r2SCAN+rVV10 gives LaAgBi2 (P4/nmm) a ρλ along the worst axis of 84.9 ×10⁻¹⁶ Ω m².
r2SCAN predicts that VIr5 (Cmmm) has a reflectance at a wavelength of 450 nm of 71 %, a reflectance at a wavelength of 550 nm of 70 %, a reflectance at a wavelength of 633 nm of 71 % and a reflectance at a wavelength of 650 nm of 71 %.
r2SCAN+rVV10 predicts that CsRb(SH)<sub>2</sub> (#6) has a ΔE<sub>f</sub> of -0.92 eV atom⁻¹.
HSE06 predicts that C<sub>10</sub>H<sub>12</sub>N<sub>6</sub>O<sub>4</sub>S<sub>2</sub> (#2) has a theoretical band gap of 4.43 eV.